Calculated properties

When chalcopyrite CuGaTe₂ [I4̄2d] is calculated with DFT (PBEsol), the polycrystalline shear modulus in the Voigt-Reuss-Hill approximation is 26.63 GPa, the E_VRH is 69.13 GPa, the elastic constant C11 is 80.14 GPa, the elastic constant C12 is 45.90 GPa and the elastic constant C13 is 45.41 GPa. As measured, it has a Young's modulus of 60.4 GPa (chalcopyrite, ultrasound).